## Al2GaPAs2 in #119
DFT (PBEsol) results
static dielectric constant: 12.3

## Zn2PbRbCsS4 in #8
DFT (PBEsol) results
static dielectric constant: 16.4